Simulation summary

Formula; Symmetry; Theory; Result
La2CdPdO6; P21/c, no. 14; r2SCAN; "mass per unit volume 7.26 g/cm3; energy relative to competing phases -38 meV atom⁻¹; cohesive energy 5.32 eV/atom"
LaTa3O9; P63/m, no. 176; r2SCAN; "mass per unit volume 5.95 g/cm3; energy relative to competing phases 354 meV atom⁻¹; cohesive energy 7.07 eV/atom"
PbZn6Pd7F42; R-3, no. 148; PBEsol; "mass per unit volume 4.99 g/cm3; energy relative to competing phases 12 meV atom⁻¹"
CsRbNaPO4; P213; r2SCAN; "mass per unit volume 3.92 g/cm3; cohesive energy 4.49 eV/atom"
KCaV3O9; P-6c2; r2SCAN; "mass per unit volume 2.57 g/cm3; cohesive energy 5.72 eV/atom"
Y4Zr3Nb4C8; C2/m, no. 12; r2SCAN; "mass per unit volume 5.90 g/cm3; energy relative to competing phases 107 meV atom⁻¹; cohesive energy 6.93 eV/atom; density of states at the Fermi level 0.43 per eV per atom"
NaLi5Ga7AlSb2Te12; P1, no. 1; r2SCAN; "mass per unit volume 4.59 g/cm3; energy relative to competing phases 20 meV atom⁻¹; cohesive energy 2.98 eV/atom"
Gd2MnN3; Immm; r2SCAN; "mass per unit volume 8.57 g/cm3; energy relative to competing phases -7 meV atom⁻¹; cohesive energy 5.66 eV/atom"